Simulation summary

transition-state theory on ωB97M-V//r2SCAN+rVV10 run on a-SiO2 with a surface OH coverage of 4.1 per nm², reaction O-H* + Ru(tmm)(CO)3 → O-Ru(CO)3(tmm·H)* (Ru(tmm)(CO)3 = tricarbonyl(trimethylenemethane)ruthenium) at a full inhibitor layer of acetic acid (bound by AcOH + OH* → C2H3O2* + H2O; 3.4 per nm²), less one molecule per cell,, 1.45 nm² cell, gas at 10 Pa (remark: not checked against measurements; one patch of a glass that a learned potential made; the slab has a lower form; with estimated vibrations) finished: Arrhenius E_a of the reaction from the adsorbed state at 250 °C = 1.33 eV, log10 k_fwd (k_fwd in s⁻¹, adsorbed reactant) at 250 °C = -0.4, lg(k_rev/s⁻¹), T = 250 °C = 2.3, log₁₀ of the forward reaction rate per surface site (s⁻¹) at 250 °C, back reaction ignored = -8.2
transition-state theory on rev-vdW-DF2//r2SCAN+rVV10 run on bare TiN(100), reaction Ru(PhEt)(Et-chd) → Ru(PhEt)* + Et-chd* (Ru(PhEt)(Et-chd) = (1-ethyl-1,4-cyclohexadiene)(ethylbenzene)ruthenium) at a full inhibitor layer of trimethoxy(propyl)silane (bound by Si(nPr)(OMe)3 → SiC5H13O2* + CH3O*; 1.7 per nm²), less one molecule per cell,, 1.78 nm² cell, gas at 10 Pa (remark: not checked against measurements; from a constrained structure, not a true saddle; the top may be a constrained point on the way into the layer; with estimated vibrations) finished: Arrhenius E_a of the reaction from the adsorbed state at 250 °C = 1.27 eV, log10 k_fwd (k_fwd in s⁻¹, adsorbed reactant) at 250 °C = 3.5, lg(k_rev/s⁻¹), T = 250 °C = -5.5, log10 γ (γ = reaction probability per collision) at 250 °C = -7.6
transition-state theory on optB88-vdW//r2SCAN+rVV10 run on bare Ru(0001) surface, reaction HfCp(NMe2)3 → C11H22HfN3* + H* (by C-H scission; HfCp(NMe2)3 = (cyclopentadienyl)tris(dimethylamido)hafnium) at a full inhibitor layer of pyridine (bound by pyridine → pyridine*; 2.5 per nm²), less one molecule per cell,, 1.57 nm² cell, gas at 10 Pa (remark: not checked against measurements; with estimated vibrations) finished: Arrhenius E_a of the reaction from the adsorbed state at 250 °C = 0.58 eV, log10 k_fwd (k_fwd in s⁻¹, adsorbed reactant) at 250 °C = 7.5, lg(k_rev/s⁻¹), T = 250 °C = 5.5, log10 γ (γ = reaction probability per collision) at 250 °C = -0.1
transition-state theory on rev-vdW-DF2//r2SCAN+rVV10 run on bare W(110), reaction AlEt3 → C6H14Al* + H* (by C-H scission; AlEt3 = triethylaluminium) at a full inhibitor layer of (dimethylamino)trimethylsilane (bound by SiMe3(NMe2) → SiC5H14N* + ½ H2; 2.0 per nm²), 1.48 nm² cell, gas at 10 Pa (remark: not checked against measurements; from a constrained structure, not a true saddle; the top may be a constrained point on the way into the layer; with estimated vibrations) finished: Arrhenius E_a of the reaction from the adsorbed state at 250 °C = 0.86 eV, log10 k_fwd (k_fwd in s⁻¹, adsorbed reactant) at 250 °C = 3.8, lg(k_rev/s⁻¹), T = 250 °C = 2.7, log10 γ (γ = reaction probability per collision) at 250 °C = -9.2
transition-state theory on ωB97M-V//r2SCAN+rVV10 run on a-Al2O3 with a surface OH coverage of 7.2 per nm², reaction O-H* + Ru(EtCp)2 → O-Ru(EtCp)* + EtCpH (Ru(EtCp)2 = bis(ethylcyclopentadienyl)ruthenium) at a full inhibitor layer of bis(dimethylamino)dimethylsilane (bound by SiMe2(NMe2)2 + H* → SiC4H12N* + C2H7N; 1.8 per nm²), less one molecule per cell,, 1.11 nm² cell, gas at 10 Pa (remark: not checked against measurements; an unconfirmed saddle; one patch of a glass that a learned potential made; the slab has a lower form; with estimated vibrations) finished: Arrhenius E_a of the reaction from the adsorbed state at 250 °C = 2.12 eV, log10 k_fwd (k_fwd in s⁻¹, adsorbed reactant) at 250 °C = -8.4, lg(k_rev/s⁻¹), T = 250 °C = 10.8, log10 γ (γ = reaction probability per collision) at 250 °C = -15.1
transition-state theory on r2SCAN+rVV10 run on bare amorphous HfO2, reaction Hf(NEtMe)4 → Hf(NEtMe)3* + NEtMe* (Hf(NEtMe)4 = tetrakis(ethylmethylamido)hafnium), 1.19 nm² cell, gas at 10 Pa (remark: this method missed its lab check on sticking probabilities; crowded by its periodic images; one patch of a glass that a learned potential made; the adsorbed molecule has a nearly broken bond) finished: Arrhenius E_a of the reaction from the adsorbed state at 250 °C = 0.39 eV, log10 of the prefactor of the reaction from the adsorbed state in s⁻¹ at 250 °C = 12.1, log10 k_fwd (k_fwd in s⁻¹, adsorbed reactant) at 250 °C = 8.4
transition-state theory on r2SCAN+rVV10 run on amorphous Si3N4 with 4.3 NH2 and 4.3 NH per 100 Å² of surface, reaction NH2* + phenol → OPh* + NH3, 1.16 nm² cell, gas at 10 Pa (remark: this method missed its lab check on sticking probabilities; its edge-sharing tetrahedra may be unusually reactive; one patch of a glass that a learned potential made; the slab has a lower form; with estimated vibrations) finished: Arrhenius E_a of the reaction from the adsorbed state at 250 °C = 1.25 eV, log10 of the prefactor of the reaction from the adsorbed state in s⁻¹ at 250 °C = 12.3, log10 k_fwd (k_fwd in s⁻¹, adsorbed reactant) at 250 °C = 0.3, lg(k_rev/s⁻¹), T = 250 °C = -0.7, log10 γ (γ = reaction probability per collision) at 250 °C = -7.7
transition-state theory on r2SCAN+rVV10 run on bare Mo(110), reaction SiMe2(nOct)(NMe2) → C12H28NSi* + H* (by C-H scission; SiMe2(nOct)(NMe2) = (dimethylamino)dimethyl(octyl)silane), 1.54 nm² cell, gas at 10 Pa (remark: this method missed its lab check on sticking probabilities; crowded by its periodic images) finished: Arrhenius E_a of the reaction from the adsorbed state at 250 °C = 0.35 eV, log10 of the prefactor of the reaction from the adsorbed state in s⁻¹ at 250 °C = 12.5, log10 k_fwd (k_fwd in s⁻¹, adsorbed reactant) at 250 °C = 9.1, lg(k_rev/s⁻¹), T = 250 °C = 1.9, log10 γ (γ = reaction probability per collision) at 250 °C = 0.0